1. MgTeO4 (P21/c): HSE calculated minimum direct energy gap 3.30 eV
2. tetragonal SrAu₃Ge (P4/nmm): r²SCAN ΔEf -0.6 eV per atom
3. rhombohedral Ag₃YCl₆ (R3̄): r²SCAN V/N 25 Å³/atom
4. Nb2Sb3S4Cl (P-6m2): vdW-DF-cx ΔEf -0.8 eV per atom
5. tetragonal GaPO₄ (I4̄): r2SCAN+rVV10 dh 0.0 pC/N, maximum shear piezoelectric coefficient 22.5 pC/N, maximum thickness-shear mode (TSM) coupling k² 9.1 %
6. tetragonal Ag₂InTaTe₄ (I4̄2m): r2SCAN+rVV10 calculated band gap 0.0 eV
7. cubic TlPd₃O₄ (Fm3̄m): the Wannier-Mott model (on r2SCAN's masses and permittivity) Wannier exciton Bohr radius aX 6.0 Å, Wannier–Mott exciton Rydberg energy Ry* 0.112 eV
8. rhombohedral Nb₂Sb₂S₄F (R3̄m): vdW-DF-cx net spin moment 0.0 μB per atom
9. tetragonal Pt₄AgCdP (P4/mmm): GGA-PBEsol V/N 16 Å³/atom
10. L21 LaAu₂In: r²SCAN mass density 11.52 g/cm³, ΔE vs. competing phases 21 meV per atom, E_coh 4.06 eV per atom, electronic DOS g(EF) 0.44 per eV per atom
11. rhombohedral LiTaS₂ (R3m): r²SCAN mass density 6.67 g/cm³, ΔE vs. competing phases 17 meV per atom, E_coh 5.29 eV per atom
12. rhombohedral LiBeSb (R3m): r2SCAN+rVV10 ΔEf -0.3 eV per atom
13. tetragonal HfHg (P4/mmm): GGA-PBEsol ΔEf -0.2 eV per atom
14. trigonal CoNiSnSb (P3m1): r²SCAN V/N 17 Å³/atom
15. cerussite (PbCO₃): r²SCAN ΔEf -1.5 eV per atom; vs observed: formation enthalpy -699.2 kJ/mol (cerussite, 298.15 K)
16. trigonal CuGeI₂ (P3̄m1): r2SCAN+rVV10 V/N 30 Å³/atom